Calculated properties

Task: estimate the RPBE result for Ge diffusion in bulk hcp Ru (remark: the same calculation in r2SCAN missed its lab check).
Answer: E_m(Ge_Ru–V_Ru) 1.91 eV